First-principles data

PBEsol on r2SCAN+rVV10 geometries gives a wurtzite Al<sub>0.67</sub>Sc<sub>0.33</sub>N(0001) capacitor with short-circuited Mo(110) electrodes (8 cation planes thick, ordered alloy with zigzag chains of the rarer cation, bcc Mo strained to fit the film, abrupt single-domain model, with 1/3 N added for each outermost cation at its top interface, at the bottom electrode) (remark: the same calculation in r2SCAN+rVV10 missed its lab check; an electrode reconstructed; includes any change in the interface's bonding) a change in the electron barrier on polarization switching (pointing away from the electrode minus toward it) of -0.34 eV.

PBEsol with a finer k-mesh on r2SCAN+rVV10 geometries predicts that a shorted capacitor of polar (Pca21) Hf0.5Zr0.5O2 (111) between Ir(111) electrodes (6 cation planes thick, ordered alloy, fcc Ir strained to fit the film, abrupt single-domain model, polarization counted from cubic fluorite, with 1 O removed for each outermost cation at its top interface, at the bottom electrode) (remark: the same calculation in r2SCAN+rVV10 missed its lab check; includes any change in the interface's bonding) has a change in the electron barrier on polarization switching (pointing away from the electrode minus toward it) of -0.16 eV.

spin-polarized r2SCAN+rVV10 on geometries relaxed without spin gives a shorted ferroelectric capacitor whose IrO<sub>2</sub>(101) electrodes meet the P4mm PbZr<sub>0.5</sub>Ti<sub>0.5</sub>O<sub>3</sub>(001) film with their O planes (11 cation planes thick, ending in PbO, ordered alloy, rutile IrO2 strained to fit the film, single domain) (remark: the same calculation in r2SCAN+rVV10 missed its lab check; the electrode is strained by up to 5.9%; an interface reacted; includes any change in the interface's bonding) a change in the electron barrier on polarization switching (pointing away from the electrode minus toward it) of 0.48 eV.

PBEsol with a finer k-mesh on r2SCAN+rVV10 geometries gives the short-circuited TiN(111)/wz-AlN(0001)/TiN(111) heterostructure with each electrode terminated by its Ti plane (8 cation planes thick, rock-salt TiN strained to fit the film, abrupt single-domain model, with 2/3 N added for each outermost cation at its top interface, at the bottom electrode) (remark: the same calculation in r2SCAN+rVV10 missed its lab check; an electrode reconstructed; includes any change in the interface's bonding) a change in the electron barrier on polarization switching (pointing away from the electrode minus toward it) of -0.31 eV.

TASK on r2SCAN+rVV10 geometries predicts that the short-circuited NbN(111)/wz-Al<sub>0.86</sub>Sc<sub>0.14</sub>N(0001)/NbN(111) heterostructure with each electrode terminated by its Nb plane (8 cation planes thick, ordered alloy with zigzag chains of the rarer cation, rock-salt NbN strained to fit the film, abrupt single-domain model) (remark: the same calculation in r2SCAN+rVV10 missed its lab check; includes any change in the interface's bonding) has a change in the electron barrier on polarization switching (pointing away from the electrode minus toward it) of -1.15 eV.

TASK on r2SCAN+rVV10 geometries predicts that a shorted capacitor of polar (Pca21) HfO2 (001) between Mo(110) electrodes (8 cation planes thick, bcc Mo strained to fit the film, abrupt single-domain model, polarization counted from cubic fluorite, with 1/2 O removed for each outermost cation at its top interface, at the top electrode) (remark: the same calculation in r2SCAN+rVV10 missed its lab check; includes any change in the interface's bonding) has a change in the electron barrier on polarization switching (pointing away from the electrode minus toward it) of 0.83 eV.

TASK on r2SCAN+rVV10 geometries predicts that the short-circuited TiN(111)/wz-Al<sub>0.67</sub>Sc<sub>0.33</sub>N(0001)/TiN(111) heterostructure with each electrode terminated by its Ti plane (8 cation planes thick, ordered alloy with zigzag chains of the rarer cation, rock-salt TiN strained to fit the film, single domain, with 1/3 F added for each outermost cation at its top interface, at the top electrode) (remark: the same calculation in r2SCAN+rVV10 missed its lab check; the electrode is strained by up to 5.6%; an interface reacted; a band edge is near the Fermi level in r2SCAN+rVV10, so carriers may spill into the film; includes any change in the interface's bonding) has a change in the electron barrier on polarization switching (pointing away from the electrode minus toward it) of -1.00 eV.